PBEsol on HSE06 geometries predicts that Si on Al's site next to Si on Al's site in alpha-Al2O3 in R-3c (charge +1, spin 1/2, about C1 symmetry, nucleus: O with 1 Si at 1.73 Å and 3 Al at 1.89 to 2.07 Å, 1.73 Å from the atom with the most spin) (remark: this charge is never the stable one) has an isotropic ¹⁷O hyperfine coupling a of -100 MHz, an axial ¹⁷O hyperfine coupling b (A∥ = a + 2b) of -7.43 MHz and a net spin on the atom (in its Voronoi cell) of 0.053 electrons.

PBEsol on HSE06 geometries gives an Y atom occupying a Ge lattice site in alpha-quartz GeO2 in P3121, no. 152 (charge +1, spin 1, about C1 symmetry, nucleus: O with 1 Ge at 1.70 Å and 1 Y at 2.01 Å, 3.03 Å from the atom with the most spin) (remark: a lower, rearranged state exists; the ground state is unsure) an isotropic ¹⁷O hyperfine coupling a of -2.01 MHz, an axial ¹⁷O hyperfine coupling b (A∥ = a + 2b) of -5.85 MHz, a quadrupole coupling eQVzz/h of ¹⁷O of -4.67 MHz and a net spin on the atom (in its Voronoi cell) of 0.077 electrons.

r²SCAN on HSE06 geometries predicts that N on O's site next to Y on Hf's site in HfSiO4 in I41/amd (charge 0, spin 1, about Cs symmetry, nucleus: O with 1 Si at 1.58 Å, 1 Hf at 2.13 Å and 1 Y at 2.38 Å, 2.61 Å from the atom with the most spin) (remark: in a test radical the isotropic part was over 25% off the all-electron value) has an isotropic ¹⁷O hyperfine coupling a of -3.71 MHz and an axial ¹⁷O hyperfine coupling b (A∥ = a + 2b) of -3.07 MHz.

DFT-HSE06 predicts that a Sc atom occupying a Mg lattice site in MgO (charge 0, spin 1/2, about D4h symmetry, nucleus: O with 6 Mg at 2.09 to 2.11 Å, 4.71 Å from the atom with the most spin, mean of 8 alike) has an isotropic ¹⁷O hyperfine coupling a of -1.06 MHz, an axial ¹⁷O hyperfine coupling b (A∥ = a + 2b) of -0.16 MHz, a quadrupole coupling eQVzz/h of ¹⁷O of 0.19 MHz, a field-gradient asymmetry η of 0.04 and a net spin on the atom (in its Voronoi cell) of 0.001 electrons.

PBEsol on HSE06 geometries gives the complex formed by a Mg atom occupying a Hf lattice site and a Sc atom occupying a Hf lattice site in HfO2 in Pca21, no. 29 (charge 0, spin 1/2, about C1 symmetry, nucleus: O with 3 Hf at 2.05 to 2.26 Å, 2.48 Å from the atom with the most spin) (remark: a lower, rearranged state exists; the electron may be partly the host's own) an isotropic ¹⁷O hyperfine coupling a of -15.9 MHz, an axial ¹⁷O hyperfine coupling b (A∥ = a + 2b) of -28.8 MHz and a net spin on the atom (in its Voronoi cell) of 0.184 electrons.

PBEsol on HSE06 geometries gives the complex formed by a Si atom occupying an Y lattice site and an O vacancy defect in cubic Y2O3 (charge 0, spin 1/2, on the Y site with 6 O at a mean 2.28 Å, about C1 symmetry, nucleus: O with 3 Y at 2.17 to 2.20 Å, 3.36 Å from the atom with the most spin) (remark: this charge is never the stable one) an isotropic ¹⁷O hyperfine coupling a of -5.24 MHz, an axial ¹⁷O hyperfine coupling b (A∥ = a + 2b) of -1.36 MHz, a quadrupole coupling eQVzz/h of ¹⁷O of 0.65 MHz and a net spin on the atom (in its Voronoi cell) of 0.020 electrons.

DFT-HSE06 gives a Cr atom occupying a Zr lattice site in m-ZrO2 (charge -2, spin 2, about C1 symmetry, nucleus: O with 2 Zr at 1.96 to 1.97 Å, 2.66 Å from the atom with the most spin) an isotropic ¹⁷O hyperfine coupling a of -4.48 MHz, an axial ¹⁷O hyperfine coupling b (A∥ = a + 2b) of -0.89 MHz, a quadrupole coupling eQVzz/h of ¹⁷O of 1.01 MHz, a field-gradient asymmetry η of 0.55, a net spin on the atom (in its Voronoi cell) of 0.023 electrons and a net s spin on the atom (in its PAW sphere) of 0.002 electrons.

DD-PBE0 on HSE06 geometries gives a Mn atom occupying a Ga lattice site in ZnGaInO4 in P2/m, no. 10 (Ga and Zn ordered in rows, charge -1, spin 5/2, about Cs symmetry, nucleus: O with 2 Zn at 1.93 Å, 1 Ga at 2.01 Å and 1 Mn at 2.06 Å, 2.06 Å from the atom with the most spin) an isotropic ¹⁷O hyperfine coupling a of -7.55 MHz, an axial ¹⁷O hyperfine coupling b (A∥ = a + 2b) of -0.94 MHz, a quadrupole coupling eQVzz/h of ¹⁷O of 1.24 MHz and a net spin on the atom (in its Voronoi cell) of 0.068 electrons.

PBEsol on HSE06 geometries predicts that a Tc atom occupying a Ga lattice site in β-Ga2O3 (charge +3, spin 1/2, on the Ga site with 4 O at a mean 1.84 Å, about Cs symmetry, nucleus: O with 1 Tc at 1.73 Å and 2 Ga at 2.19 to 2.20 Å, 1.73 Å from the atom with the most spin) has an isotropic ¹⁷O hyperfine coupling a of -4.56 MHz, an axial ¹⁷O hyperfine coupling b (A∥ = a + 2b) of -14.5 MHz, a quadrupole coupling eQVzz/h of ¹⁷O of 3.83 MHz and a net spin on the atom (in its Voronoi cell) of 0.080 electrons.

DFT-HSE06 gives a Co atom occupying a La lattice site in hexagonal La2O3 in P-3m1, no. 164 (charge +1, spin 5/2, about C3v symmetry, nucleus: O with 1 Co at 1.79 Å and 3 La at 2.62 to 2.70 Å, 1.79 Å from the atom with the most spin, mean of 3 alike) an isotropic ¹⁷O hyperfine coupling a of -14.0 MHz, an axial ¹⁷O hyperfine coupling b (A∥ = a + 2b) of 2.30 MHz, a quadrupole coupling eQVzz/h of ¹⁷O of 2.21 MHz, a field-gradient asymmetry η of 0.60, a net spin on the atom (in its Voronoi cell) of 0.448 electrons and a net s spin on the atom (in its PAW sphere) of 0.011 electrons.

DD-PBE0 on HSE06 geometries predicts that Ir on Ti's site in tetragonal SrTiO3 in I4/mcm (charge +2, spin 3/2, about C1 symmetry, nucleus: O with 2 Ti at 1.91 to 2.01 Å and 2 Sr at 2.70 to 2.72 Å, 4.31 Å from the atom with the most spin, mean of 6 alike) (remark: some of the distortion may be the host's own) has an isotropic ¹⁷O hyperfine coupling a of -0.32 MHz, an axial ¹⁷O hyperfine coupling b (A∥ = a + 2b) of -0.55 MHz, a quadrupole coupling eQVzz/h of ¹⁷O of -0.89 MHz and a net spin on the atom (in its Voronoi cell) of 0.008 electrons.

r²SCAN on HSE06 geometries predicts that the complex formed by a Ta atom occupying a Hf lattice site and an Y atom occupying a Hf lattice site in ZrHfO4 in Pc, no. 7 (polar orthorhombic phase, Hf and Zr in alternate (001) planes, charge +1, spin 1/2, about C1 symmetry, nucleus: O with 1 Hf at 2.03 Å, 1 Zr at 2.14 Å, 1 O at 2.33 Å and 1 Y at 2.42 Å, 2.33 Å from the atom with the most spin) (remark: a lower, rearranged state exists; in a test radical the isotropic part was over 25% off the all-electron value) has an isotropic ¹⁷O hyperfine coupling a of -58.0 MHz and an axial ¹⁷O hyperfine coupling b (A∥ = a + 2b) of -58.5 MHz.

DD-PBE0 on HSE06 geometries gives the complex formed by a La atom occupying a Zr lattice site and an O vacancy defect in ZrSiO4 in I41/amd, no. 141 (charge 0, spin 1/2, about Cs symmetry, nucleus: O with 1 Si at 1.61 Å and 2 Zr at 2.15 to 2.31 Å, 1.61 Å from the atom with the most spin, mean of 2 alike) (remark: this charge is never the stable one) an isotropic ¹⁷O hyperfine coupling a of -32.2 MHz, an axial ¹⁷O hyperfine coupling b (A∥ = a + 2b) of -9.93 MHz, a quadrupole coupling eQVzz/h of ¹⁷O of -3.01 MHz and a net spin on the atom (in its Voronoi cell) of 0.058 electrons.

DD-PBE0 on HSE06 geometries gives an Ag atom occupying a Ti lattice site in rutile (TiO2) (charge 0, spin 1/2, about D2h symmetry, nucleus: O with 3 Ti at 1.95 to 1.97 Å, 4.54 Å from the atom with the most spin, mean of 2 alike) (remark: this charge is never the stable one) an isotropic ¹⁷O hyperfine coupling a of -5.18 MHz, an axial ¹⁷O hyperfine coupling b (A∥ = a + 2b) of -1.74 MHz, a quadrupole coupling eQVzz/h of ¹⁷O of 1.38 MHz and a net spin on the atom (in its Voronoi cell) of 0.011 electrons.

PBEsol on HSE06 geometries gives the complex formed by a Zr atom occupying a Si lattice site and a Li interstitial in low quartz (SiO2) (charge 0, spin 1/2, about C2 symmetry, nucleus: O with 2 Si at 1.61 Å, 3.39 Å from the atom with the most spin, mean of 2 alike) an isotropic ¹⁷O hyperfine coupling a of -28.8 MHz, an axial ¹⁷O hyperfine coupling b (A∥ = a + 2b) of -0.82 MHz, a quadrupole coupling eQVzz/h of ¹⁷O of -5.21 MHz and a net spin on the atom (in its Voronoi cell) of 0.033 electrons.

PBEsol on HSE06 geometries predicts that the complex formed by an Ag atom occupying a Zn lattice site and an O vacancy defect in ZnO (charge 0, spin 1/2, about Cs symmetry, nucleus: O with 4 Zn at 1.93 to 1.99 Å, 3.13 Å from the atom with the most spin) (remark: this charge is never the stable one) has an isotropic ¹⁷O hyperfine coupling a of -11.0 MHz, an axial ¹⁷O hyperfine coupling b (A∥ = a + 2b) of -5.71 MHz, a quadrupole coupling eQVzz/h of ¹⁷O of -0.84 MHz and a net spin on the atom (in its Voronoi cell) of 0.036 electrons.